First-principles data

With PBE, we obtain for WCo2Al (P4/mmm) an elastic Debye temperature of 506.1 K.
With LDA, we obtain for Pb2ZrGeO6 (Amm2) a mean electron effective mass of 0.70 electron masses.
Calculations on Ba4Hf3ZrO10S2 (P4mm) (+2% biaxial strain in the (001) plane, other dimensions held) with PBE (remark: doubtful) yield an energy relative to the unstrained cell of 13.42 meV/atom.
With PW91, we obtain for HfMoCN (P3m1) (remark: doubtful: it includes the strain energy of another functional's geometry) a formation energy of -0.6 eV per atom.
Calculations on Al2TeSe (Cm) with PET-OMat-S+D3(BJ) (machine-learned potential) yield a formation energy of -0.4 eV per atom.
Calculations on Mn2Ag4GaSn (R-3m) with PBE yield a volume of 18 Å³ per atom.
With r2SCAN, we obtain for α-WC (under an applied pressure of 10 GPa) a density of states within about 0.2 eV of the Fermi level of 0.132 states/eV per atom.
With PBEsol, we obtain for WPtNi (Imm2) (applied [001]–[100] shear of +2.4%) a density of states within about 0.2 eV of the Fermi level of 0.580 states/eV per atom, a mean Fermi velocity of 4.572 10⁵ m/s, an energy relative to the unstrained cell of 2.012 meV/atom and a shear stress of 1.959 GPa.